DFT results

Compound	Symmetry	Case	Functional	Remark	Result
ZrSn2Se4	C2/m	-	r2SCAN+rVV10	-	phononic thermal conductivity κ_ph parallel to the crystallographic a axis at 300 K from the BTE at the r2SCAN level 0.82 W/(m·K); κ_L along b at 300 K (r2SCAN, phonon BTE) 3.45 W/(m·K); κ_L,c(300 K) from DFT (r2SCAN) + phonon BTE 0.68 W/(m·K); phonon MFP at 50% of cumulative κ_L at 300 K from the Boltzmann transport equation with r2SCAN 15.0 nm; isotope-pure κ_ph at T = 300 K, averaged over directions (BTE, r2SCAN) 1.69 W/(m·K); τ_4ph⁻¹/τ_tot⁻¹ for heat-carrying modes (r2SCAN-BTE, T = 300 K) 11.7 %
CoBe3Al2	P6_3/mmc	-	PBEsol	-	mass per unit volume 3.76 g/cc; E_hull (compound itself excluded from the hull) 77 meV per atom; total density of states (TDOS) at E_F 0.27 per eV per atom
DyFe2Co9	P4/mbm	-	r²SCAN	4f moments left out	maximum on-site magnetic moment 3.13 μB; saturation magnetization 1.64 T; Fermi-level spin polarization magnitude 68 %; energy change from FM to the most stable non-FM ordering 114 meV per magnetic atom
KBa2InTe3	R3m	-	HSE06	-	calculated bandgap energy 1.84 eV
FeRuSi2	Fm-3m	spin-orbit: if heavy	r²SCAN	-	lowest principal value of ρ_e-ph at 300 K from r2SCAN with any correction for spin-orbit interaction 6.01 uOhm cm; ρ_max/ρ_min over directions (r2SCAN, SOC-corrected where applicable) 1.00; Ziman resistivity ρ_e-ph at T = 77 K (r²SCAN plus SOC correction, if any) 0.87 uOhm cm; relative increase in electron-phonon resistivity with temperature at 300 K in r²SCAN (spin-orbit correction included, if any) 0.382 % per K; electron transport relaxation time τ_tr at 300 K (Drude model, r2SCAN, incl. any SOC correction) 45.1 fs; plasma frequency (r2SCAN, with any SOC correction) 4.25 eV
ordered Hf0.5Zr0.5N	R-3m	-	r²SCAN	-	average volume per atom 11.8 Å³ per atom
Mo3Tc2Si3	I4/m	-	r²SCAN	-	mass per unit volume 8.52 g/cc; cohesive energy (E_coh) 5.83 eV/atom; total density of states (TDOS) at E_F 0.796 per eV per atom
HfTi2TaN4	Cmcm	-	r²SCAN	-	average volume per atom 10.4 Å³ per atom